First-principles data

wurtzite LiBr (space group P63mc) was studied in PBEsol, where its computed maximum bandgap in the neighbourhood of the Fermi energy equals 4.782 eV and its computed highest occupied to lowest unoccupied eigenvalue gap equals 4.782 eV. Experimentally, LiBr (Fm-3m) has a band gap of 7.9 eV.